Calculated properties

formula, symmetry, method, effective mass of electrons [m_0]
ErTmO₂(CN₂), "P3m1, no. 156", r2SCAN, 0.69
CsGaThS4, P21/m, r2SCAN+rVV10, 1.30
Rb₆Sn₅I₆F₁₀, "C2/m, no. 12", r2SCAN+rVV10, 0.28
CsMnPO₃F₃, "C222₁, no. 20", r2SCAN+U, 7.70
RbY(SeO3)2, Pnma, r2SCAN, 3.90
Cs₂HgWCl₆, "R3̄m, no. 166", r2SCAN+U+rVV10, 40.00
CsMg₂Zn₂P₃, "P4̄m2, no. 115", r2SCAN, 0.38
C₉H₁₁Cl₃N₆Pt, "P2₁/m, no. 11", r2SCAN+rVV10, 40.00
La5As2O10Cl, C2/m, r2SCAN, 1.10
LiSr₄Si₄N₈F, "P4nc, no. 104", r2SCAN, 0.73
C₁₈H₁₀S₂, "P2₁/c, no. 14", r2SCAN+rVV10, 3.40
C₅H₅NOS, "Pna2₁, no. 33", r2SCAN+rVV10, 8.60
Ba₃Ca₂(PO₄)₃F, "P6₃/m, no. 176", r2SCAN, 0.54
C₂H₆NaO₃PSe, "P2₁/c, no. 14", r2SCAN+rVV10, 2.30
KMg₄As₃, "R3̄m, no. 166", r2SCAN+rVV10, 0.29
MnPF, "P1̄, no. 2", r2SCAN, 1.00
Sb2O(SO4)(TeO3), P-1, r2SCAN, 2.10
Rb2KGaAs2, Ibam, r2SCAN+rVV10, 0.16
BiIr₂O₆, "P3̄1m, no. 162", r2SCAN, 7.50
C12H10Cl2N2S2, P21/c, r2SCAN+rVV10, 3.20
NaThCoH₆, "F4̄3m, no. 216", r2SCAN, 0.76
C₁₇H₁₆O₄S, "Cc, no. 9", r2SCAN+rVV10, 13.00
BaCaAlF7, P2/c, r2SCAN, 0.55
C₂₈H₂₄N₂O₄S₂, "P1̄, no. 2", r2SCAN+rVV10, 4.40